Formula	Case	Theory	Remark	Morse-corrected vibrational frequency [cm⁻¹]
amine-functionalized monoclinic HfO2(001) (3.8 bridging NH2 per nm², 3.8 bridging OH per nm²)	band of the O-H stretch of hydrogen-bonded OH bonded to two Hf (the higher in wavenumber of 2 such; one mode per cell) at the reacting site after the step N-H* + MoO2Cl2 → N-MoO2Cl* + HCl, cell covering 1.1 square nanometres	r²SCAN+rVV10	such values missed their lab check in r2SCAN+rVV10; the product may have lower forms; rough for a hydrogen-bonded group	2618
α-cristobalite SiO2(101) with 4.9 single silanols per nm²	band of the O-H stretch of weakly hydrogen-bonded OH bonded to Si (the lower in wavenumber of 2 such; one mode per cell) at the reacting site before the step O-H* + Hf(MeCp)2Me(OMe) → O-Hf(MeCp)2(OMe)* + CH4, 1.6 nm² cell	r²SCAN+rVV10	such values missed their lab check in r2SCAN+rVV10; rough for a hydrogen-bonded group	3500